S-vacancy–2H complex near the interface of an amorphous HfO2 overlayer on monolayer WS2, located in the single layer of WS2, 1.5 Å off interface #1
functional: TASK
remark: one site in one model; shallow levels aren't counted; the passivant doesn't stay bonded at the defect; its depth differs with its charge
stable charge q (E_F at the ML WS2 VBM): 2 e
equilibrium charge state (E_F at the 1L-WS2 CBM): 0.00 e